When K₂Ni₂ZrS₄ (P1̄) is calculated with r²SCAN, the ⟨q_Bader⟩(K) is 0.80 e, the ⟨q_Bader⟩(Ni) is 0.45 e, the ⟨q_Bader⟩(Zr) is 2.12 e and the ⟨q_Bader⟩(S) is -1.16 e. We ran r²SCAN on CaMnPtGe2 (I-4m2) and found that its ⟨q_Bader⟩(Ca) is 1.41 e, its ⟨q_Bader⟩(Mn) is 0.70 e, its ⟨q_Bader⟩(Pt) is -1.15 e and its ⟨q_Bader⟩(Ge) is -0.48 e.